DFT-r2SCAN predicts that orthorhombic rubidium gadolinium manganese selenide (RbGdMnSe₃) in #63 has a ⟨μ_spin(Gd)⟩ including induced moments of 6.98 μ_B and a ⟨μ_spin(Mn)⟩ including induced moments of 4.86 μ_B.
DFT-r2SCAN predicts that CuFeCrO4 in P4122 has a ⟨μ_spin(Fe)⟩ including induced moments of 4.42 μ_B and a ⟨μ_spin(Cr)⟩ including induced moments of 2.26 μ_B.
DFT-r2SCAN gives tetragonal Ti-V-Cu compound TiVCu in #129 (remark: With all its spins parallel, the crystal lies 17 meV per spin above this order in r2SCAN, which is far less than in the model. So its spins don't follow the model, and none of these values can be relied on) a ⟨μ_spin(V)⟩ including induced moments of 1.21 μ_B.
r2SCAN+rVV10 predicts that triclinic C₂₀H₁₀CoN₁₂ in #2 has a ⟨μ_spin(Co)⟩ including induced moments of 3 μ_B.